DFT results

crystal & space group & system & method & result \\
\hline
TbTi4N6 & #63 & - & PBEsol & area-averaged γ of the equilibrium crystal shape (ECS) 1.58 J/m2; degree of flatness of the equilibrium particle shape 1.07; equilibrium crystal shape (ECS) elongation 1.27; energy of formation of a 5 nm nanocrystal -1.596 eV per atom \\
Hf2Mn3Ge(10-12) surface & #194 & - & r2SCAN & work function 3.48 eV \\
YCo3B2 & #191 & - & r2SCAN & minimum anti-site pair energy 2.77 eV \\
Ba4Ir6O19 & #197 & - & r2SCAN & ρ_calc 7.94 g/cm3; energy relative to competing phases -9 meV/atom; cohesive energy 5.19 eV per atom; DOS(EF) 0.28 per eV per atom \\
orthorhombic LaGaO3 & - & - & r2SCAN & E_form -2.96 eV per atom \\
Y3SCl3 & #148 & - & r2SCAN+rVV10 & compression modulus 33 GPa \\
ScTi2N3 & #71 & - & r2SCAN & ρ_calc 5.05 g/cm3; energy relative to competing phases 18 meV/atom; cohesive energy 6.63 eV per atom; DOS(EF) 0.34 per eV per atom \\
YZnGe & #194 & - & revTPSS & E_form -0.77 eV per atom \\
Nb6AlSb & #200 & - & r2SCAN & V/N 17.9 Å³ per atom \\
Lu2FeAl3(01-15) surface & #166 & - & r2SCAN & work function 3.72 eV \\
Sr5Si2N6(11-2) surface & #15 & - & r2SCAN & surface energy per unit area 0.91 J/m2 \\
Ga4SiO8 & #12 & - & a fit to the RPA's screening (on r2SCAN's bands) & inverse range of the dielectric screening 1.47 Å⁻¹ \\
ferroelectric orthorhombic HfO2 & - & hydrogen in an interstitial position & r2SCAN & H binding energy (one added atom) -2.77 eV; effective volume of one added hydrogen atom 1.7 Å3; ΔM_tot of the cell on adding one H atom 1 Bohr magnetons \\
La4Ni3Ge(001) surface & #25 & spin-unpolarized & r2SCAN & surface energy per unit area 0.63 J/m2 \\
Ba4HfO6 & #167 & - & an estimate of Ce³⁺'s light (r2SCAN+U ΔSCF and a learned potential's force constants, scaled to measurement) & estimated Ce³⁺ 5d→4f emission energy 1.92 eV \\
CoNiSi4 & #123 & helium in an interstitial position & r2SCAN & He binding energy (one added atom) -1.88 eV; effective volume of one added helium atom 3.7 Å3; ΔM_tot of the cell on adding one He atom 0.00 Bohr magnetons \\